| compound | space group | case | method | remark | result |
|---|---|---|---|---|---|
| Fe9Co7 | Pm-3m, no. 221 | Cu interstitial | DFT-r2SCAN | with the framework broken | E_bind (single Cu interstitial) -6.17 eV |
| wurtzite indium(III) phosphide | P63mc, no. 186 | Cu interstitial | DFT-r2SCAN | may include the filling of a band | E_bind (single Cu interstitial) -1.97 eV |
| Sr2TmGaSe5 | Cmc21 | interstitial Cu | r²SCAN+rVV10 | 4f moments left out | E_bind (single Cu interstitial) -1.62 eV; V(host + one Cu atom) − V(host) 14.8 Å³; difference in total cell magnetic moment (with minus without one interstitial Cu atom) 0.00 Bohr magnetons |
| L12 Cu3Ag | - | interstitial Cu | DFT-r2SCAN | - | E_bind (single Cu interstitial) -1.16 eV; V(host + one Cu atom) − V(host) 17.7 Å³; difference in total cell magnetic moment (with minus without one interstitial Cu atom) 0.00 Bohr magnetons |
| Ti3GaC2 | P63/mmc, no. 194 | Cu interstitial | DFT-r2SCAN | - | E_bind (single Cu interstitial) -0.55 eV; V(host + one Cu atom) − V(host) 8.3 Å³; difference in total cell magnetic moment (with minus without one interstitial Cu atom) 0.00 Bohr magnetons |
| HfZr3N | Pmn21, no. 31 | Cu interstitial | DFT-r2SCAN | - | E_bind (single Cu interstitial) -1.45 eV; V(host + one Cu atom) − V(host) 16.6 Å³; difference in total cell magnetic moment (with minus without one interstitial Cu atom) 0.00 Bohr magnetons |
| palladium metaarsenate (PdAs2O6) | P-31m, no. 162 | Cu interstitial | DFT-r2SCAN | - | E_bind (single Cu interstitial) -1.89 eV; V(host + one Cu atom) − V(host) 24.5 Å³; difference in total cell magnetic moment (with minus without one interstitial Cu atom) 1 Bohr magnetons |
| Hf7As4 | C2/m, no. 12 | Cu interstitial | DFT-r2SCAN | - | E_bind (single Cu interstitial) -0.48 eV; V(host + one Cu atom) − V(host) 9.5 Å³; difference in total cell magnetic moment (with minus without one interstitial Cu atom) -1.52 Bohr magnetons |
| Fe5Co | Cmmm | interstitial Cu | DFT-r2SCAN | with the framework broken | E_bind (single Cu interstitial) -4.79 eV |
| Ta2Ge | Pnma, no. 62 | Cu interstitial | DFT-r2SCAN | - | E_bind (single Cu interstitial) -2.97 eV; V(host + one Cu atom) − V(host) 15.4 Å³; difference in total cell magnetic moment (with minus without one interstitial Cu atom) 0.00 Bohr magnetons |
| silver tantalate (AgTaO3) | R-3c, no. 167 | Cu interstitial | DFT-r2SCAN | may include the filling of a band | E_bind (single Cu interstitial) -2.80 eV |
| wurtzite indium(III) nitride | - | Cu interstitial | DFT-r2SCAN | - | E_bind (single Cu interstitial) -2.53 eV; V(host + one Cu atom) − V(host) 12.6 Å³; difference in total cell magnetic moment (with minus without one interstitial Cu atom) 0.00 Bohr magnetons |
| ordered Cd0.25Zn0.75Te | P-43m, no. 215 | Cu interstitial | r²SCAN+rVV10 | may include the filling of a band | E_bind (single Cu interstitial) -2.37 eV |
| Hg2CdTe2S | Cmc21, no. 36 | Cu interstitial | r²SCAN+rVV10 | may include the filling of a band | E_bind (single Cu interstitial) -1.41 eV |
| NiCu15 | P-6m2, no. 187 | interstitial Cu | DFT-r2SCAN | - | E_bind (single Cu interstitial) -3.41 eV; V(host + one Cu atom) − V(host) 22.0 Å³; difference in total cell magnetic moment (with minus without one interstitial Cu atom) 0.00 Bohr magnetons |
| MgTa2N4 | Cmcm, no. 63 | Cu interstitial | DFT-r2SCAN | may include the filling of a band | E_bind (single Cu interstitial) -2.19 eV |
| dihafnium selenide (Hf2Se) | P63/mmc, no. 194 | Cu interstitial | DFT-r2SCAN | - | E_bind (single Cu interstitial) -2.10 eV; V(host + one Cu atom) − V(host) 18.0 Å³; difference in total cell magnetic moment (with minus without one interstitial Cu atom) 0.00 Bohr magnetons |
| Ba2SrB18 | P4/mmm | interstitial Cu | DFT-r2SCAN | - | E_bind (single Cu interstitial) -2.74 eV; V(host + one Cu atom) − V(host) 6.5 Å³; difference in total cell magnetic moment (with minus without one interstitial Cu atom) 0.00 Bohr magnetons |
| Sc5As4Te | Immm, no. 71 | Cu interstitial | DFT-r2SCAN | - | E_bind (single Cu interstitial) -1.16 eV; V(host + one Cu atom) − V(host) 12.4 Å³; difference in total cell magnetic moment (with minus without one interstitial Cu atom) 0.00 Bohr magnetons |
| wurtzite-derived beryllium silicon nitride | - | Cu interstitial | DFT-r2SCAN | with one Be atom pushed out of its site | E_bind (single Cu interstitial) -7.39 eV; V(host + one Cu atom) − V(host) 13.3 Å³ |
| Hf7SiO16 | P1, no. 1 | Cu interstitial | DFT-r2SCAN | with the framework broken | E_bind (single Cu interstitial) -3.45 eV |
| G-lanthanum disilicate | P21/c, no. 14 | Cu interstitial | DFT-r2SCAN | - | E_bind (single Cu interstitial) -3.32 eV; V(host + one Cu atom) − V(host) 7.5 Å³; difference in total cell magnetic moment (with minus without one interstitial Cu atom) 1 Bohr magnetons |
| Ni8Pd3As4 | Fm-3m, no. 225 | Cu interstitial | DFT-r2SCAN | with the framework broken | E_bind (single Cu interstitial) -2.14 eV |
| Zr4N | Cmce, no. 64 | Cu interstitial | DFT-r2SCAN | - | E_bind (single Cu interstitial) -1.42 eV; V(host + one Cu atom) − V(host) 17.0 Å³; difference in total cell magnetic moment (with minus without one interstitial Cu atom) 0.00 Bohr magnetons |